At the DFT (PBEsol) level, Ba2 O6 Pb1 Ru1 [P4/mmm, tetragonal] (remark: doubtful) shows a mean density of states in a window of roughly ±0.2 eV centred on E<sub>F</sub> of 0.210 states/eV per atom and a near-E<sub>F</sub> spin polarization of -38.03 %.
At the HSE06@PBE level, Al1 Bi1 O3 [R-3, rhombohedral] shows a theoretical band gap E<sub>g</sub> of 4.1 eV.